Computed values

Q: What does LDA give for the (110) face of TiGeSi (F222, orthorhombic) (film thickness 6.3 Å)?
A: The density of states within about 0.2 eV of the Fermi level is 0.472 states/eV per atom.

Task: estimate the PW91 result for Cs₂Sn₂Cl₃Br₃ (Amm2, orthorhombic).
Answer: electron effective mass 0.17 electron masses

Q: What does r2SCAN give for the (100) surface of ε-Ag3Sn (Pmmn) (4.8 Å film) (remark: doubtful: the k-mesh, or the interpolation on it, may be too coarse)?
A: The density of states within about 0.2 eV of the Fermi level is 0.437 states/eV per atom.

Task: estimate the r2SCAN result for the (110) face of rutile WO₂ (film thickness 7.0 Å).
Answer: surface energy 1.7 J/m²

Q: What does LDA give for MoSeTe (P6₃mc, hexagonal)?
A: The volume is 22 Å³ per atom.

As measured, AlAs (F-43m) has an ionisation energy of 6 eV.
Task: estimate the HSE06 result for the (11-20) surface of wurtzite AlAs (P63mc) (12.0 Å film).
Answer: ionization energy 5.9 eV

Task: estimate the vdW-DF-cx result for Bi₂Sb₂SeTe₅ (Pm, monoclinic) (remark: doubtful: the gap is so narrow that the bands may be inverted).
Answer: electron effective mass 0.10 electron masses

Q: What does WC give for the (112̄0) face of ZrBeSi (P6₃/mmc, hexagonal) (film thickness 7.4 Å)?
A: The calculated band gap is 0.0 eV.

Q: What does HSE06 give for ScVS2Se2 (P3m1)?
A: The largest spin moment on one atom is 1.112 μB.

Task: estimate the PBE result for the neutral silicon vacancy (next to 7 Co, 5 Ge and 1 Si) in Co₂GeSi (P2₁, monoclinic) (32 atoms/cell) (remark: doubtful: the moment doesn't fit the electron count, so bands are partly filled on this k-mesh).
Answer: net spin moment of the cell 3.636 μB and largest spin moment on one atom 0.367 μB

Q: What does MACE-MPA-0 (machine-learned potential) give for Ga₄Al₂AsP₅ (P1, triclinic)?
A: The longitudinal speed of sound in a polycrystal is 6.205 km/s, the transverse speed of sound in a polycrystal is 3.391 km/s and the elastic Debye temperature is 405.9 K.

Experiment gives TiC (Fm-3m) a mean surface energy of 1.19 J/m² (face).
Q: What does PBEsol give for the (110) face of B3 TiC (film thickness 11.6 Å)?
A: The surface energy is 2.1 J/m².